First-principles data

| compound | system | method | remark | result |
|---|---|---|---|---|
| amorphous InGaZnO_x (In/Ga/Zn molar ratio 10/1/1) | In atom (neighbours O at 2.08, 2.12, 2.13, 2.16 and 2.19 Å; nearest metal In at 3.07 Å; 2.2 Å from the defect) at an O vacancy (charge +1; the missing O was bonded to 2 In and 1 Ga; nearest metals In at 1.8 Å, In at 2.2 Å, Ga at 2.8 Å, In at 3.2 Å and In at 3.5 Å) | HSE06 on r2SCAN geometries | not checked against measurements; a learned potential made the glass; it may ionize in a larger cell; this method's Ga and In couplings were 30 to 70% too small in two measured radicals; the isotropic part lacks core polarization; this form is never the stable one in HSE06 | ¹¹⁵In Fermi contact hyperfine coupling 138 MHz; ¹¹⁵In hyperfine interaction along the principal axis of weakest coupling 124 MHz; second-strongest principal hyperfine coupling to the indium-115 nucleus 127 MHz; largest-magnitude eigenvalue of the In-115 hyperfine matrix 164 MHz |
| glassy InGaZnO$_{4}$ | metal with the most spin at an O vacancy holding one H (charge 0; with one electron trapped on metals) | HSE06 on r2SCAN geometries | not checked against measurements; a learned potential made the glass; this method's Ga and In couplings were 30 to 70% too small in two measured radicals; the isotropic part lacks core polarization; such forms are almost never the stable ones; most sites may ionize in a larger cell; some sites aren't minima in HSE06; some sites ionize in HSE06; some sites have a separate and much higher structure than the next lower charge's | a$_{iso}$(¹¹⁵In), mean of 4 sites with 5 O bonded 3042 MHz |
| amorphous InGaZnO_x (In/Ga/Zn molar ratio 3/2/1) | In atom (neighbours O at 2.07, 2.12, 2.17 and 2.22 Å; H at 1.94 Å; nearest metal In at 3.25 Å; 1.94 Å from the defect) at an O vacancy holding one H (charge 0; as H on metal; the missing O was bonded to 2 In, 1 Ga and 1 Zn; nearest metals Zn at 1.9 Å, Ga at 2.0 Å, In at 2.5 Å, In at 3.0 Å and In at 3.6 Å) | r²SCAN | not checked against measurements; a learned potential made the glass; it may ionize in a larger cell; this method's Ga and In couplings were 30 to 70% too small in two measured radicals; the isotropic part lacks core polarization; this form is never the stable one in HSE06 | ¹¹⁵In Fermi contact hyperfine coupling 485 MHz; ¹¹⁵In hyperfine interaction along the principal axis of weakest coupling 467 MHz; second-strongest principal hyperfine coupling to the indium-115 nucleus 469 MHz; largest-magnitude eigenvalue of the In-115 hyperfine matrix 519 MHz |
| amorphous In-Ga-Zn oxide (In:Ga:Zn = 3:1:1) | In atom (neighbours O at 2.09, 2.11, 2.15 and 2.21 Å; nearest metal In at 3.15 Å; 2.01 Å from the defect) with the most spin in its sphere at an O vacancy with one H 3.0 Å away (charge 0; as H on metal; the missing O was bonded to 2 In, 1 Ga and 1 Zn; the metals nearest to the vacant site are In at 2.0 Å, In at 2.1 Å, In at 2.5 Å, Zn at 2.6 Å and Ga at 3.2 Å) | r²SCAN | not checked against measurements; a learned potential made the glass; this method's Ga and In couplings were 30 to 70% too small in two measured radicals; the isotropic part lacks core polarization; this form is never the stable one in HSE06 | ¹¹⁵In Fermi contact hyperfine coupling 2420 MHz; ¹¹⁵In hyperfine interaction along the principal axis of weakest coupling 2350 MHz; second-strongest principal hyperfine coupling to the indium-115 nucleus 2354 MHz; largest-magnitude eigenvalue of the In-115 hyperfine matrix 2557 MHz |
| amorphous In-Ga oxide (In:Ga = 1:2) | In atom (neighbours O at 2.05, 2.10, 2.12, 2.19 and 2.28 Å; nearest metal Ga at 3.05 Å; 2.29 Å from the defect) at an O vacancy with one H 3.7 Å away (charge 0; as H on metal; the missing O was bonded to 3 Ga; the metals nearest to the vacant site are Ga at 1.7 Å, In at 2.2 Å, In at 2.3 Å, In at 3.0 Å and Ga at 3.4 Å) | LAK on r2SCAN geometries | not checked against measurements; a learned potential made the glass; the isotropic part lacks core polarization; this form is never the stable one in HSE06 | ¹¹⁵In Fermi contact hyperfine coupling 130 MHz; ¹¹⁵In hyperfine interaction along the principal axis of weakest coupling 120 MHz; second-strongest principal hyperfine coupling to the indium-115 nucleus 122 MHz; largest-magnitude eigenvalue of the In-115 hyperfine matrix 149 MHz |
| amorphous InGaZnO_x (In/Ga/Zn molar ratio 2/3/1) | In atom (neighbours O at 2.09, 2.12, 2.15, 2.18, 2.32 and 2.36 Å; nearest metal In at 2.99 Å; 4.01 Å from the defect) at an O vacancy with one H 3.0 Å away (charge 0; as H on metal; the missing O was bonded to 2 In, 1 Ga and 1 Zn; the metals nearest to the vacant site are In at 1.9 Å, In at 2.0 Å, In at 2.6 Å, In at 2.9 Å and In at 3.4 Å) | HSE06 on r2SCAN geometries | not checked against measurements; a learned potential made the glass; the structure isn't a minimum in HSE06; this method's Ga and In couplings were 30 to 70% too small in two measured radicals; the isotropic part lacks core polarization; this form is never the stable one in HSE06 | ¹¹⁵In Fermi contact hyperfine coupling 63.7 MHz; ¹¹⁵In hyperfine interaction along the principal axis of weakest coupling 63.0 MHz; second-strongest principal hyperfine coupling to the indium-115 nucleus 63.2 MHz; largest-magnitude eigenvalue of the In-115 hyperfine matrix 64.8 MHz |
| amorphous In-Ga-Zn oxide (In:Ga:Zn = 1:4:1) | In atom (neighbours O at 2.02, 2.05, 2.10, 2.13 and 2.59 Å; nearest metal Ga at 3.15 Å; 7.07 Å from the defect) at an O vacancy holding one H (charge 0; as H on metal; the missing O was bonded to 1 In, 1 Ga and 1 Zn; nearest metals Zn at 2.3 Å, Ga at 2.4 Å, In at 2.6 Å, Ga at 2.9 Å and Zn at 3.1 Å) | LAK on r2SCAN geometries | not checked against measurements; a learned potential made the glass; the isotropic part lacks core polarization; this form is never the stable one in HSE06 | ¹¹⁵In Fermi contact hyperfine coupling 50.8 MHz; ¹¹⁵In hyperfine interaction along the principal axis of weakest coupling 49.6 MHz; second-strongest principal hyperfine coupling to the indium-115 nucleus 50.0 MHz; largest-magnitude eigenvalue of the In-115 hyperfine matrix 52.9 MHz |
| amorphous InGaZnO_x (In/Ga/Zn molar ratio 5/1/3) | In atom (neighbours O at 2.07, 2.08, 2.20 and 2.23 Å; nearest metal Zn at 3.19 Å; 2.08 Å from the defect) with the most spin in its sphere at an O vacancy holding one H (charge 0; as H on metal; the missing O was bonded to 2 In and 2 Zn; nearest metals Zn at 2.0 Å, In at 2.1 Å, In at 2.1 Å, Zn at 3.2 Å and Zn at 3.5 Å) | LAK on r2SCAN geometries | not checked against measurements; a learned potential made the glass; it may ionize in a larger cell; the isotropic part lacks core polarization; this form is never the stable one in HSE06 | ¹¹⁵In Fermi contact hyperfine coupling 3333 MHz; ¹¹⁵In hyperfine interaction along the principal axis of weakest coupling 3249 MHz; second-strongest principal hyperfine coupling to the indium-115 nucleus 3253 MHz; largest-magnitude eigenvalue of the In-115 hyperfine matrix 3496 MHz |
| amorphous oxide of In and Zn in the atomic ratio 5:1 | In atom (neighbours O at 2.10, 2.12, 2.13, 2.14 and 2.37 Å; nearest metal In at 3.11 Å; 2.0 Å from the defect) with the most spin in its sphere at an O vacancy with one H 3.6 Å away (charge 0; as H on metal; the missing O was bonded to 4 In; the metals nearest to the vacant site are In at 2.0 Å, In at 2.2 Å, In at 2.4 Å, In at 2.5 Å and In at 3.5 Å) | r²SCAN | not checked against measurements; a learned potential made the glass; it may ionize in a larger cell; this method's Ga and In couplings were 30 to 70% too small in two measured radicals; the isotropic part lacks core polarization; this form is never the stable one in HSE06 | ¹¹⁵In Fermi contact hyperfine coupling 1382 MHz; ¹¹⁵In hyperfine interaction along the principal axis of weakest coupling 1336 MHz; second-strongest principal hyperfine coupling to the indium-115 nucleus 1339 MHz; largest-magnitude eigenvalue of the In-115 hyperfine matrix 1472 MHz |
| amorphous InGaZnO_x (In/Ga/Zn molar ratio 4/2/3) | In atom (neighbours O at 2.06, 2.11, 2.16, 2.18 and 2.26 Å; nearest metal In at 3.15 Å; 5.34 Å from the defect) at an O vacancy holding one H (charge 0; as H on metal; the missing O was bonded to 2 In and 1 Zn; nearest metals Zn at 1.8 Å, In at 1.8 Å, In at 3.3 Å, Ga at 3.5 Å and In at 3.5 Å) | HSE06 on r2SCAN geometries | not checked against measurements; a learned potential made the glass; it may ionize in a larger cell; this method's Ga and In couplings were 30 to 70% too small in two measured radicals; the isotropic part lacks core polarization; this form is never the stable one in HSE06 | ¹¹⁵In Fermi contact hyperfine coupling 74.3 MHz; ¹¹⁵In hyperfine interaction along the principal axis of weakest coupling 72.6 MHz; second-strongest principal hyperfine coupling to the indium-115 nucleus 72.8 MHz; largest-magnitude eigenvalue of the In-115 hyperfine matrix 77.5 MHz |